Compound; Symmetry; Theory; Refractive index at long wavelengths; Electronic permittivity; Refractive index at 589 nm; Birefringence at long wavelengths; Birefringence at 589 nm; Onset of direct absorption at 1 per μm [eV]
tetragonal Rb2BiInTe4; I-42m; r²SCAN+rVV10 shifted to the HSE06 gap; 2.95; 8.70; 3.09; 0.501; 0.399; 1.76